Computed values

- ZrPdSn [P6_3/mmc, No. 194]: PET-OMAD-S (machine-learned potential) Hill shear modulus 53.82 GPa, Hill Young's modulus E_H 141.1 GPa, energy relative to the F-43m phase 76.76 meV atom⁻¹, ν (Hill average) 0.311, aggregate compressional wave velocity V_P 4.571 km s⁻¹, v_t (polycrystal) 2.393 km s⁻¹
- Cd2HgSeTe2 [Imm2, No. 44]: PBEsol Hill shear modulus 13.81 GPa, Hill Young's modulus E_H 37.53 GPa, ν (Hill average) 0.359, aggregate compressional wave velocity V_P 3.101 km s⁻¹, v_t (polycrystal) 1.456 km s⁻¹, Debye temperature from elastic constants 153.3 K